Computed values

GaSbI in P-3m1
functional: PBEsol+D3(BJ)
density of states within about 0.2 eV of the Fermi level: 0.396 states/eV per atom

PtNiS2 in Pmmm
functional: SCAN
density of states within about 0.2 eV of the Fermi level: 0.115 states/eV per atom

AgIn in C2/m, -1.2% biaxial strain in the (001) plane
functional: r2SCAN
density of states within about 0.2 eV of the Fermi level: 0.295 states/eV per atom
mean Fermi velocity: 12.80 10⁵ m/s
energy relative to the unstrained cell: 2.079 meV/atom
mean in-plane stress, positive in tension: -1.394 GPa

Na2Zn in I4/mcm, on the lattice of Na2Au
functional: PBEsol
remark: doubtful
density of states within about 0.2 eV of the Fermi level: 0.399 states/eV per atom

Pd2AuIn in Fm-3m
functional: PBEsol
density of states within about 0.2 eV of the Fermi level: 0.396 states/eV per atom
mean Fermi velocity: 8.739 10⁵ m/s

TiMoSi4 in Amm2, +1.2% biaxial strain in the (100) plane
functional: SCAN
density of states within about 0.2 eV of the Fermi level: 0.526 states/eV per atom

LaSb (lanthanum antimonide) in Fm-3m, on the lattice of YSb
functional: PBE
density of states within about 0.2 eV of the Fermi level: 0.175 states/eV per atom
mean Fermi velocity: 5.018 10⁵ m/s

HfZrPt6B in P4mm
functional: r2SCAN
density of states within about 0.2 eV of the Fermi level: 0.285 states/eV per atom

MoRu in P4/mmm
functional: PBEsol
density of states within about 0.2 eV of the Fermi level: 1.023 states/eV per atom
mean Fermi velocity: 6.224 10⁵ m/s

MnTe (manganese telluride) in P6_3/mmc, +2% biaxial strain in the (11-20) plane
functional: WC
remark: doubtful
density of states within about 0.2 eV of the Fermi level: 0.307 states/eV per atom

NbP (niobium phosphide) in P-6m2, on the lattice of WP
functional: PBEsol
density of states within about 0.2 eV of the Fermi level: 0.282 states/eV per atom
mean Fermi velocity: 3.617 10⁵ m/s
shear modulus (Hill average): 132.7 GPa
Young's modulus (Hill average): 344.0 GPa
elastic constant C11: 347.2 GPa
elastic constant C12: 200.9 GPa

TaFeB in P-62m
functional: revPBE
density of states within about 0.2 eV of the Fermi level: 0.613 states/eV per atom